Simulation summary

CrVO3(OH) in Pm by r²SCAN+U+rVV10 -> formation energy per atom -2.14 eV/atom